Computed values

| formula | system | functional | remark | result |
|---|---|---|---|---|
| gaseous Mo(O2CH)2 | name: bis(formato)molybdenum | G0W0@ωB97X-D3(BJ)//ωB97X-D3(BJ) | not checked against measurements | binding energy of occupied level 13 (counted from the highest, with levels of like energy grouped) 17.4 eV; binding energy of occupied level 14 (counted from the highest, with levels of like energy grouped) 20.7 eV; binding energy of occupied level 15 (counted from the highest, with levels of like energy grouped) 30.9 eV; binding energy of occupied level 16 (counted from the highest, with levels of like energy grouped) 33.9 eV |
| gaseous GeCl2(OMe2) | name: dichloro(dimethyl ether)germanium | G0W0@ωB97X-D3(BJ)//ωB97X-D3(BJ) | - | binding energy of occupied level 13 (counted from the highest, with levels of like energy grouped) 17.6 eV; binding energy of occupied level 14 (counted from the highest, with levels of like energy grouped) 18.2 eV |
| gaseous Ru(allyl)Br(CO)2 | name: (allyl)bromodicarbonylruthenium | G0W0@ωB97X-D3(BJ)//ωB97X-D3(BJ) | not checked against measurements | binding energy of occupied level 13 (counted from the highest, with levels of like energy grouped) 16.6 eV; binding energy of occupied level 14 (counted from the highest, with levels of like energy grouped) 17.3 eV; binding energy of occupied level 15 (counted from the highest, with levels of like energy grouped) 19.3 eV; binding energy of occupied level 16 (counted from the highest, with levels of like energy grouped) 19.6 eV; binding energy of occupied level 17 (counted from the highest, with levels of like energy grouped) 22.3 eV; binding energy of occupied level 18 (counted from the highest, with levels of like energy grouped) 22.6 eV |
| gaseous GaFBr | name: bromofluorogallium | G0W0@ωB97X-D3(BJ)//ωB97X-D3(BJ) | not checked against measurements | binding energy of occupied level 13 (counted from the highest, with levels of like energy grouped) 35.4 eV |
| gaseous SiH2(iPr) | name: dihydrido(isopropyl)silicon | G0W0@ωB97X-D3(BJ)//ωB97X-D3(BJ) | not checked against measurements | binding energy of occupied level 13 (counted from the highest, with levels of like energy grouped) 19.6 eV; binding energy of occupied level 14 (counted from the highest, with levels of like energy grouped) 19.7 eV; binding energy of occupied level 15 (counted from the highest, with levels of like energy grouped) 22.5 eV; binding energy of occupied level 16 (counted from the highest, with levels of like energy grouped) 25.0 eV |
| gaseous Si(OMe)3(OPh) | name: trimethoxy(phenoxy)silane | G0W0@ωB97X-D3(BJ)//ωB97X-D3(BJ) | - | binding energy of occupied level 13 (counted from the highest, with levels of like energy grouped) 15.1 eV; binding energy of occupied level 14 (counted from the highest, with levels of like energy grouped) 15.3 eV; binding energy of occupied level 15 (counted from the highest, with levels of like energy grouped) 15.7 eV; binding energy of occupied level 16 (counted from the highest, with levels of like energy grouped) 15.7 eV; binding energy of occupied level 17 (counted from the highest, with levels of like energy grouped) 16.6 eV; binding energy of occupied level 18 (counted from the highest, with levels of like energy grouped) 16.7 eV |
| gaseous Ge(NHMe)(NEtMe) | name: (ethylmethylamido)(methylamido)germanium | G0W0@ωB97X-D3(BJ)//ωB97X-D3(BJ) | - | binding energy of occupied level 13 (counted from the highest, with levels of like energy grouped) 17.1 eV; binding energy of occupied level 14 (counted from the highest, with levels of like energy grouped) 19.6 eV |
| gaseous LaEtCl2 | name: dichloro(ethyl)lanthanum | G0W0@ωB97X-D3(BJ)//ωB97X-D3(BJ) | not checked against measurements | binding energy of occupied level 13 (counted from the highest, with levels of like energy grouped) 26.5 eV; binding energy of occupied level 14 (counted from the highest, with levels of like energy grouped) 26.8 eV |
| gaseous Si(NiPr2) | name: (diisopropylamido)silicon | G0W0@ωB97X-D3(BJ)//ωB97X-D3(BJ) | not checked against measurements | binding energy of occupied level 13 (counted from the highest, with levels of like energy grouped) 16.0 eV; binding energy of occupied level 14 (counted from the highest, with levels of like energy grouped) 16.8 eV; binding energy of occupied level 15 (counted from the highest, with levels of like energy grouped) 18.8 eV; binding energy of occupied level 16 (counted from the highest, with levels of like energy grouped) 20.0 eV; binding energy of occupied level 17 (counted from the highest, with levels of like energy grouped) 22.5 eV; binding energy of occupied level 18 (counted from the highest, with levels of like energy grouped) 23.5 eV |
| gaseous WO2I2 | name: diiododioxotungsten | G0W0@ωB97X-D3(BJ)//ωB97X-D3(BJ) | not checked against measurements | binding energy of occupied level 13 (counted from the highest, with levels of like energy grouped) 21.7 eV; binding energy of occupied level 14 (counted from the highest, with levels of like energy grouped) 28.7 eV |
| gaseous Mo(NtBu) | name: (tert-butylimido)molybdenum | G0W0@ωB97X-D3(BJ)//ωB97X-D3(BJ) | not checked against measurements; a ground state's spin is unsure | binding energy of occupied level 13 (counted from the highest, with levels of like energy grouped) 23.0 eV; binding energy of occupied level 14 (counted from the highest, with levels of like energy grouped) 26.9 eV |
| gaseous GeCl2(OMe) | name: dichloro(methoxo)germanium | G0W0@ωB97X-D3(BJ)//ωB97X-D3(BJ) | not checked against measurements | binding energy of occupied level 13 (counted from the highest, with levels of like energy grouped) 13.9 eV; binding energy of occupied level 14 (counted from the highest, with levels of like energy grouped) 15.2 eV; binding energy of occupied level 15 (counted from the highest, with levels of like energy grouped) 15.6 eV; binding energy of occupied level 16 (counted from the highest, with levels of like energy grouped) 16.1 eV; binding energy of occupied level 17 (counted from the highest, with levels of like energy grouped) 17.9 eV; binding energy of occupied level 18 (counted from the highest, with levels of like energy grouped) 18.3 eV |
| gaseous ZrCl4(NH3) | name: amminetetrachlorozirconium | G0W0@ωB97X-D3(BJ)//ωB97X-D3(BJ) | not checked against measurements | binding energy of occupied level 13 (counted from the highest, with levels of like energy grouped) 29.7 eV; binding energy of occupied level 14 (counted from the highest, with levels of like energy grouped) 38.6 eV |
| gaseous Hf(MeCp)Me | name: methyl(methylcyclopentadienyl)hafnium | G0W0@ωB97X-D3(BJ)//ωB97X-D3(BJ) | not checked against measurements; spin-contaminated | binding energy of occupied level 13 (counted from the highest, with levels of like energy grouped) 18.2 eV; binding energy of occupied level 14 (counted from the highest, with levels of like energy grouped) 20.7 eV; binding energy of occupied level 15 (counted from the highest, with levels of like energy grouped) 21.6 eV; binding energy of occupied level 16 (counted from the highest, with levels of like energy grouped) 22.6 eV; binding energy of occupied level 17 (counted from the highest, with levels of like energy grouped) 24.0 eV; binding energy of occupied level 18 (counted from the highest, with levels of like energy grouped) 27.1 eV |
| gaseous Ru(CO)(PMe3) | name: carbonyl(trimethylphosphine)ruthenium | G0W0@ωB97X-D3(BJ)//ωB97X-D3(BJ) | not checked against measurements; a ground state's spin is unsure | binding energy of occupied level 13 (counted from the highest, with levels of like energy grouped) 15.1 eV; binding energy of occupied level 14 (counted from the highest, with levels of like energy grouped) 15.4 eV; binding energy of occupied level 15 (counted from the highest, with levels of like energy grouped) 17.1 eV; binding energy of occupied level 16 (counted from the highest, with levels of like energy grouped) 18.0 eV; binding energy of occupied level 17 (counted from the highest, with levels of like energy grouped) 22.5 eV; binding energy of occupied level 18 (counted from the highest, with levels of like energy grouped) 24.4 eV |
| gaseous Si(CF3)F2 | name: difluoro(trifluoromethyl)silicon | G0W0@ωB97X-D3(BJ)//ωB97X-D3(BJ) | not checked against measurements | binding energy of occupied level 13 (counted from the highest, with levels of like energy grouped) 21.0 eV; binding energy of occupied level 14 (counted from the highest, with levels of like energy grouped) 24.0 eV; binding energy of occupied level 15 (counted from the highest, with levels of like energy grouped) 38.4 eV; binding energy of occupied level 16 (counted from the highest, with levels of like energy grouped) 40.9 eV |